Task: estimate the rev-vdW-DF2 result for HCO adsorbed on CO-precovered Rh(111) with 6.0 CO per nm² (1.01 nm² surface supercell).
Answer: minimum bond length from adsorbed-species carbon to surface rhodium 2.13 Å, minimum bond length from adsorbed-species oxygen to surface rhodium 2.08 Å, intramolecular C–H bond length of the adsorbed species 1.11 Å and intramolecular C–O bond length of the adsorbed species 1.28 Å